{"compound": "gaseous In(OMe)3⁺", "system": "doublet, cation of: trimethoxoindium", "method": "ωB97X-D3(BJ)", "center-to-ligand d_min(In–O) [angstrom]": 1.910, "longest In–O distance from the central atom to a ligand [angstrom]": 2.262, "O-In-O bond angle (min.) [degrees]": 92, "widest angle at indium between two In–O bonds [degrees]": 163}
{"compound": "gaseous InO(OH)⁺", "system": "doublet, cation of: hydroxooxoindium", "method": "ωB97X-D3(BJ)", "center-to-ligand d_min(In–O) [angstrom]": 1.881, "longest In–O distance from the central atom to a ligand [angstrom]": 1.928, "angle O-In-O [degrees]": 174}
{"compound": "gaseous In(O2CH)3⁻", "system": "doublet, anion of: tris(formato)indium", "method": "ωB97X-D3(BJ)", "center-to-ligand d_min(In–O) [angstrom]": 2.180, "longest In–O distance from the central atom to a ligand [angstrom]": 2.824, "O-In-O bond angle (min.) [degrees]": 51, "widest angle at indium between two In–O bonds [degrees]": 144}